Crystal & Space group & Case & Functional & Remark & Result \\
\hline
ruthenium aluminum boride (RuAl$_{2}$B$_{2}$) & P4/mbm, tetragonal & - & PBEsol & - & C$_{33}$ 380.4 GPa; C$_{44}$ 71.81 GPa; Poisson's ratio from the Hill-averaged bulk and shear moduli 0.267; aggregate compressional wave velocity V$_{P}$ 8.157 km/s; v$_{t}$ (polycrystal) 4.597 km/s; elastic-constant Debye temperature T$_{D}$ 700.6 K \\
Y$_{3}$SbO$_{6}$ & R$\bar{3}$, rhombohedral & - & r²SCAN & - & C$_{33}$ 198.3 GPa; C$_{44}$ 53.82 GPa; Poisson's ratio from the Hill-averaged bulk and shear moduli 0.328; aggregate compressional wave velocity V$_{P}$ 6.413 km/s; v$_{t}$ (polycrystal) 3.247 km/s; elastic-constant Debye temperature T$_{D}$ 437.7 K \\
niobium carbide (Nb$_{3}$C$_{2}$) & P4/mbm, tetragonal & - & PBEsol & - & C$_{33}$ 461.6 GPa; C$_{44}$ 148.9 GPa; Poisson's ratio from the Hill-averaged bulk and shear moduli 0.266; aggregate compressional wave velocity V$_{P}$ 7.544 km/s; v$_{t}$ (polycrystal) 4.259 km/s; elastic-constant Debye temperature T$_{D}$ 618.9 K \\
In6GaP7 & R3 & - & PBEsol & - & C$_{33}$ 130.4 GPa; C$_{44}$ 30.36 GPa; Poisson's ratio from the Hill-averaged bulk and shear moduli 0.286; theoretical Vickers hardness (H$_{v}$, empirical model) 5.212 GPa; aggregate compressional wave velocity V$_{P}$ 4.941 km/s; v$_{t}$ (polycrystal) 2.706 km/s \\
magnesium cobalt boride (MgCo$_{2}$B$_{2}$) & I4/mmm, tetragonal & - & HSE06 & - & C$_{33}$ 281.7 GPa; C$_{44}$ 108.6 GPa; Poisson's ratio from the Hill-averaged bulk and shear moduli 0.239; aggregate compressional wave velocity V$_{P}$ 7.711 km/s; v$_{t}$ (polycrystal) 4.517 km/s; elastic-constant Debye temperature T$_{D}$ 703.4 K \\
rubidium potassium sodium antimonide (RbKNaSb) & P6$_{3}$mc, hexagonal & - & r²SCAN & - & C$_{33}$ 24.41 GPa; C$_{44}$ 7.60 GPa; Poisson's ratio from the Hill-averaged bulk and shear moduli 0.242; aggregate compressional wave velocity V$_{P}$ 3.088 km/s; v$_{t}$ (polycrystal) 1.802 km/s; elastic-constant Debye temperature T$_{D}$ 174.8 K \\
SnSi$_{4}$C$_{5}$ & P3m1, trigonal & - & PBEsol & - & C$_{33}$ 487.6 GPa; C$_{44}$ 123.1 GPa; Poisson's ratio from the Hill-averaged bulk and shear moduli 0.196; theoretical Vickers hardness (H$_{v}$, empirical model) 22.81 GPa; aggregate compressional wave velocity V$_{P}$ 9.702 km/s; v$_{t}$ (polycrystal) 5.966 km/s \\
Hf6SnBi2 & P-62m & - & PBEsol & - & C$_{33}$ 155.8 GPa; C$_{44}$ 45.46 GPa; Poisson's ratio from the Hill-averaged bulk and shear moduli 0.358; aggregate compressional wave velocity V$_{P}$ 3.539 km/s; v$_{t}$ (polycrystal) 1.662 km/s; elastic-constant Debye temperature T$_{D}$ 197.9 K \\
strontium palladium fluoride (SrPdF$_{6}$) & R$\bar{3}$, rhombohedral & - & HSE06 & - & C$_{33}$ 33.15 GPa; C$_{44}$ 20.93 GPa; Poisson's ratio from the Hill-averaged bulk and shear moduli 0.077; aggregate compressional wave velocity V$_{P}$ 2.440 km/s; v$_{t}$ (polycrystal) 1.652 km/s; elastic-constant Debye temperature T$_{D}$ 209.9 K \\
C$_{6}$H$_{18}$B$_{3}$Cl$_{6}$N$_{3}$Ge$_{3}$ & R3c, rhombohedral & using the C$_{6}$H$_{18}$B$_{3}$Cl$_{6}$N$_{3}$Si$_{3}$ cell parameters & rVV10 & - & C$_{33}$ 23.29 GPa; C$_{44}$ 5.65 GPa; Poisson's ratio from the Hill-averaged bulk and shear moduli 0.307 \\
lanthanum scandium oxide (LaScO) & P4/nmm, tetragonal & - & r²SCAN & - & C$_{33}$ 92.94 GPa; C$_{44}$ 12.11 GPa; Poisson's ratio from the Hill-averaged bulk and shear moduli 0.317; aggregate compressional wave velocity V$_{P}$ 4.414 km/s; v$_{t}$ (polycrystal) 2.286 km/s; elastic-constant Debye temperature T$_{D}$ 259.1 K \\
lithium tantalum oxide (LiTaO$_{2}$) & R3m, rhombohedral & - & PBEsol & - & C$_{33}$ 271.4 GPa; C$_{44}$ 32.56 GPa; Poisson's ratio from the Hill-averaged bulk and shear moduli 0.274 \\
magnesium metaphosphate & P$\bar{3}$1m, trigonal & using the MgAs$_{2}$O$_{6}$ cell parameters & vdW-DF2 & - & C$_{33}$ 134.6 GPa; C$_{44}$ 37.20 GPa; Poisson's ratio from the Hill-averaged bulk and shear moduli 0.173; aggregate compressional wave velocity V$_{P}$ 6.792 km/s; v$_{t}$ (polycrystal) 4.271 km/s; elastic-constant Debye temperature T$_{D}$ 633.2 K \\
Sr$_{2}$PtAuGa$_{12}$ intermetallic & I4/mmm, tetragonal & - & PBEsol & - & C$_{33}$ 116.6 GPa; C$_{44}$ 31.10 GPa; Poisson's ratio from the Hill-averaged bulk and shear moduli 0.330; aggregate compressional wave velocity V$_{P}$ 3.831 km/s; v$_{t}$ (polycrystal) 1.930 km/s; elastic-constant Debye temperature T$_{D}$ 239.7 K \\
LaIr$_{2}$Sn$_{2}$ intermetallic & I4/mmm, tetragonal & - & r²SCAN & - & C$_{33}$ 188.7 GPa; C$_{44}$ 58.09 GPa; Poisson's ratio from the Hill-averaged bulk and shear moduli 0.302; aggregate compressional wave velocity V$_{P}$ 4.145 km/s; v$_{t}$ (polycrystal) 2.207 km/s; elastic-constant Debye temperature T$_{D}$ 261.6 K \\
Sc3CoAl3Ge2 & P-62m & - & r²SCAN & - & C$_{33}$ 211.1 GPa; C$_{44}$ 107.6 GPa; Poisson's ratio from the Hill-averaged bulk and shear moduli 0.186; aggregate compressional wave velocity V$_{P}$ 6.995 km/s; v$_{t}$ (polycrystal) 4.346 km/s; elastic-constant Debye temperature T$_{D}$ 557.1 K \\
CdI2-type SiS2 & P-3m1 & - & optB88-vdW & - & C$_{33}$ 40.27 GPa; C$_{44}$ 11.55 GPa; Poisson's ratio from the Hill-averaged bulk and shear moduli 0.225 \\
AgCu2I4 & P-42m & - & GFN1-xTB (tight binding) & - & C$_{33}$ 25.34 GPa; C$_{44}$ 9.94 GPa; Poisson's ratio from the Hill-averaged bulk and shear moduli 0.319; aggregate compressional wave velocity V$_{P}$ 2.479 km/s; v$_{t}$ (polycrystal) 1.279 km/s; elastic-constant Debye temperature T$_{D}$ 132.7 K \\
Rh$_{3}$CuAl$_{4}$ intermetallic & P4/mmm, tetragonal & - & PBEsol & - & C$_{33}$ 270.4 GPa; C$_{44}$ 118.2 GPa; Poisson's ratio from the Hill-averaged bulk and shear moduli 0.275; aggregate compressional wave velocity V$_{P}$ 6.496 km/s; v$_{t}$ (polycrystal) 3.616 km/s; elastic-constant Debye temperature T$_{D}$ 509.0 K \\
NbAg2 & P6/mmm & - & r²SCAN & doubtful & C$_{33}$ 368.0 GPa \\
PoBiBr & P3m1 & - & r2SCAN+D3(BJ) & - & C$_{33}$ 30.34 GPa; C$_{44}$ 12.23 GPa; Poisson's ratio from the Hill-averaged bulk and shear moduli 0.269 \\
lanthanum chromium hydride (LaCrH$_{6}$) & R$\bar{3}$m, rhombohedral & - & HSE06 & not the ground state & C$_{33}$ 71.91 GPa; C$_{44}$ 30.26 GPa; highest spin magnetic moment among all atomic sites 2.227 μB; Poisson's ratio from the Hill-averaged bulk and shear moduli 0.242; aggregate compressional wave velocity V$_{P}$ 5.052 km/s; v$_{t}$ (polycrystal) 2.948 km/s \\
Ni5TlP & P4/mmm & - & r²SCAN & - & C$_{33}$ 277.3 GPa; C$_{44}$ 69.20 GPa; Poisson's ratio from the Hill-averaged bulk and shear moduli 0.322; aggregate compressional wave velocity V$_{P}$ 5.275 km/s; v$_{t}$ (polycrystal) 2.703 km/s; elastic-constant Debye temperature T$_{D}$ 389.1 K \\
Se$_{7}$O$_{6}$F$_{30}$ & R$\bar{3}$, rhombohedral & - & rVV10 & - & C$_{33}$ 42.72 GPa; C$_{44}$ 4.74 GPa; Poisson's ratio from the Hill-averaged bulk and shear moduli 0.267 \\
hafnium manganese arsenide (HfMn$_{2}$As$_{2}$) & I4/mmm, tetragonal & - & r²SCAN & - & C$_{33}$ 288.1 GPa; C$_{44}$ 62.41 GPa; Poisson's ratio from the Hill-averaged bulk and shear moduli 0.350; aggregate compressional wave velocity V$_{P}$ 5.134 km/s; v$_{t}$ (polycrystal) 2.468 km/s; elastic-constant Debye temperature T$_{D}$ 336.9 K \\
Ta$_{4}$NbW$_{5}$ intermetallic & P4/mmm, tetragonal & - & PBEsol & - & C$_{33}$ 386.6 GPa; C$_{44}$ 73.84 GPa; Poisson's ratio from the Hill-averaged bulk and shear moduli 0.360; aggregate compressional wave velocity V$_{P}$ 4.596 km/s; v$_{t}$ (polycrystal) 2.151 km/s; elastic-constant Debye temperature T$_{D}$ 283.3 K \\
Mg$_{3}$Sc$_{4}$Al intermetallic & P4/mmm, tetragonal & - & r²SCAN & - & C$_{33}$ 72.29 GPa; C$_{44}$ 69.17 GPa; Poisson's ratio from the Hill-averaged bulk and shear moduli 0.238; aggregate compressional wave velocity V$_{P}$ 6.379 km/s; v$_{t}$ (polycrystal) 3.742 km/s; elastic-constant Debye temperature T$_{D}$ 439.7 K \\
Mg$_{2}$Y$_{3}$Sn intermetallic & P$\bar{3}$m1, trigonal & using the Mg$_{2}$Y$_{3}$Al cell parameters & r²SCAN & - & C$_{33}$ 133.4 GPa; C$_{44}$ 28.83 GPa; Poisson's ratio from the Hill-averaged bulk and shear moduli 0.265; aggregate compressional wave velocity V$_{P}$ 4.712 km/s; v$_{t}$ (polycrystal) 2.663 km/s; elastic-constant Debye temperature T$_{D}$ 297.8 K \\
gallium aluminum telluride (Ga$_{7}$AlTe$_{8}$) & P3m1, trigonal & - & r2SCAN+D3(BJ) & - & C$_{33}$ 27.80 GPa; C$_{44}$ 8.59 GPa; Poisson's ratio from the Hill-averaged bulk and shear moduli 0.231 \\
CdMg$_{5}$S$_{5}$Se & P3m1, trigonal & - & r²SCAN & - & C$_{33}$ 88.84 GPa; C$_{44}$ 17.92 GPa; Poisson's ratio from the Hill-averaged bulk and shear moduli 0.350; aggregate compressional wave velocity V$_{P}$ 5.532 km/s; v$_{t}$ (polycrystal) 2.656 km/s; elastic-constant Debye temperature T$_{D}$ 309.8 K \\
LaB$_{2}$C & R$\bar{3}$m, rhombohedral & - & PBEsol & - & C$_{33}$ 246.1 GPa; C$_{44}$ 79.89 GPa; Poisson's ratio from the Hill-averaged bulk and shear moduli 0.218; aggregate compressional wave velocity V$_{P}$ 7.078 km/s; v$_{t}$ (polycrystal) 4.251 km/s; elastic-constant Debye temperature T$_{D}$ 602.0 K \\
Cs2TiClBr5 & I4mm & - & PBEsol & - & C$_{33}$ 18.07 GPa; C$_{44}$ 7.95 GPa; Poisson's ratio from the Hill-averaged bulk and shear moduli 0.272; aggregate compressional wave velocity V$_{P}$ 2.181 km/s; v$_{t}$ (polycrystal) 1.220 km/s; elastic-constant Debye temperature T$_{D}$ 126.5 K \\